hexagonal Li₃P, ε_biax = +2% in the (0001) plane, all other strains zero by PBEsol+D3 => E(ε) − E(0) 4.433 meV atom⁻¹, mean in-plane stress σ∥ (positive = tensile) 2.430 GPa
rock-salt CaS, +1.6% isotropic strain within the (111) plane by r²SCAN => E(ε) − E(0) 4.143 meV atom⁻¹, mean in-plane stress σ∥ (positive = tensile) 1.825 GPa
tetragonal S1 Se1 Zn2 (#115), ε_biax = +4.5% in the (001) plane, all other strains zero by Stillinger-Weber (force field) => E(ε) − E(0) 44.92 meV atom⁻¹, mean in-plane stress σ∥ (positive = tensile) 6.997 GPa
tetragonal Al1 Ga1 N2 (#123), +1.5% strain along the [110] axis, no transverse cell relaxation by PBEsol => E(ε) − E(0) 2.115 meV atom⁻¹, uniaxial normal stress (compression negative) 5.507 GPa
hexagonal close-packed Zn, +3.6% strain along the [112̄0] axis, no transverse cell relaxation by MACE-MPA-0 (machine-learned potential) => E(ε) − E(0) 6.692 meV atom⁻¹, uniaxial normal stress (compression negative) 3.620 GPa
nickeline (NiAs), -2% isotropic strain within the (0001) plane by PET-OMat-S (machine-learned potential) => E(ε) − E(0) 8.381 meV atom⁻¹, mean in-plane stress σ∥ (positive = tensile) -4.813 GPa
δ-Al₃Ni₂, +3% axial strain in the [0001] direction by EAM (force field) => E(ε) − E(0) 3.544 meV atom⁻¹, uniaxial normal stress (compression negative) 2.364 GPa
rhombohedral Ca2 N1 (#166), -0.75% isotropic strain within the (0001) plane by PET-OMAD-S (machine-learned potential) => E(ε) − E(0) 1.188 meV atom⁻¹, mean in-plane stress σ∥ (positive = tensile) -1.083 GPa
Nowotny–Juza LiZnP, -1.5% axial strain in the [001] direction by r2SCAN+D3(BJ) => E(ε) − E(0) 1.589 meV atom⁻¹, uniaxial normal stress (compression negative) -1.985 GPa
ScInN2 (R3m), +0.75% uniaxial strain along [11-20] by PBE => E(ε) − E(0) 0.350 meV atom⁻¹, uniaxial normal stress (compression negative) 1.026 GPa
alpha-Mg₃Sb₂, +2% strain along the [112̄0] axis, no transverse cell relaxation by MACE-MPA-0 (machine-learned potential) => E(ε) − E(0) 2.074 meV atom⁻¹, uniaxial normal stress (compression negative) 1.208 GPa
PtS (P42/mmc), -1.5% uniaxial strain along [001] by revTPSS => E(ε) − E(0) 2.292 meV atom⁻¹, uniaxial normal stress (compression negative) -2.633 GPa
body-centered cubic Ta, +0.75% isotropic strain within the (001) plane by PET-MAD-S 1.6 (machine-learned potential) => E(ε) − E(0) 0.793 meV atom⁻¹, mean in-plane stress σ∥ (positive = tensile) 0.884 GPa
antifluorite Be₂C, ε_biax = +3% in the (001) plane, all other strains zero by PET-OMat-S (machine-learned potential) => E(ε) − E(0) 20.76 meV atom⁻¹, mean in-plane stress σ∥ (positive = tensile) 15.02 GPa
trigonal Al3 Cu2 (#164), ε_biax = +2% in the (0001) plane, all other strains zero by EAM (force field) => E(ε) − E(0) 18.63 meV atom⁻¹, mean in-plane stress σ∥ (positive = tensile) 10.24 GPa
wurtzite SiC, +3% isotropic strain within the (0001) plane by EDIP (force field) => E(ε) − E(0) 28.38 meV atom⁻¹, mean in-plane stress σ∥ (positive = tensile) 14.07 GPa
sphalerite-type CdTe, +0.75% isotropic strain within the (111) plane by Stillinger-Weber (force field) => E(ε) − E(0) 0.690 meV atom⁻¹, mean in-plane stress σ∥ (positive = tensile) 0.423 GPa
rhombohedral Mg1 O2 Zn1 (#160), +1.5% isotropic strain within the (0001) plane by PET-MAD-S 1.6 (machine-learned potential) => E(ε) − E(0) 4.546 meV atom⁻¹, mean in-plane stress σ∥ (positive = tensile) 3.953 GPa
SnGeSi4 (I-4m2), +4.5% biaxial strain in the (001) plane by PBEsol => E(ε) − E(0) 34.92 meV atom⁻¹, mean in-plane stress σ∥ (positive = tensile) 5.216 GPa
zinc-blende InP (#216), +1.5% axial strain in the [001] direction by LDA => E(ε) − E(0) 1.042 meV atom⁻¹, uniaxial normal stress (compression negative) 0.942 GPa
Al2PAs (P-4m2), +2% biaxial strain in the (001) plane by PET-MAD-S 1.6 (machine-learned potential) => E(ε) − E(0) 5.955 meV atom⁻¹, mean in-plane stress σ∥ (positive = tensile) 2.159 GPa
ZnSiN2 (R3m), -1.5% biaxial strain in the (0001) plane by SevenNet-l3i5+D3(BJ) (machine-learned potential) => E(ε) − E(0) 6.087 meV atom⁻¹, mean in-plane stress σ∥ (positive = tensile) -6.291 GPa
rhombohedral C1 Y2 (#166), -3% isotropic strain within the (0001) plane by PET-MAD-S 1.6 (machine-learned potential) => E(ε) − E(0) 22.05 meV atom⁻¹, mean in-plane stress σ∥ (positive = tensile) -5.442 GPa
rutile-type RuO₂, +0.75% axial strain in the [110] direction by SevenNet-0 (machine-learned potential) => E(ε) − E(0) 0.355 meV atom⁻¹, uniaxial normal stress (compression negative) 1.424 GPa
zinc-blende BeSe (#216), +0.75% axial strain in the [111] direction by LDA => E(ε) − E(0) 0.395 meV atom⁻¹, uniaxial normal stress (compression negative) 1.225 GPa
zinc-blende GaSb (F-43m), -3.6% biaxial strain in the (001) plane, other dimensions held by PBEsol => E(ε) − E(0) 30.53 meV atom⁻¹, mean in-plane stress σ∥ (positive = tensile) -5.068 GPa
brucite MgH₂O₂ (#164), +3% isotropic strain within the (0001) plane by LDA => E(ε) − E(0) 8.606 meV atom⁻¹, mean in-plane stress σ∥ (positive = tensile) 6.183 GPa
w-BN, [11̄00]–[0001] shear strain: +4.5% by GFN1-xTB (tight binding) => E(ε) − E(0) 11.51 meV atom⁻¹, σ_shear 13.85 GPa
rhombohedral Ge1 S1 Se1 Sn1 (#160), ε_biax = +3% in the (0001) plane, all other strains zero by PET-OMat-S (machine-learned potential) => E(ε) − E(0) 12.85 meV atom⁻¹, mean in-plane stress σ∥ (positive = tensile) 2.607 GPa
SiGe (P-3m1), +3.6% uniaxial strain along [0001] by GFN1-xTB (tight binding) => E(ε) − E(0) 11.96 meV atom⁻¹, uniaxial normal stress (compression negative) 4.489 GPa
zincite (ZnO), +2% strain along the [0001] axis, no transverse cell relaxation by PBEsol+D3 => E(ε) − E(0) 2.898 meV atom⁻¹, uniaxial normal stress (compression negative) 3.716 GPa
zinc-blende CdSe (#216), -0.8% axial strain in the [001] direction by MACE-MPA-0 (machine-learned potential) => E(ε) − E(0) 0.113 meV atom⁻¹, uniaxial normal stress (compression negative) -0.147 GPa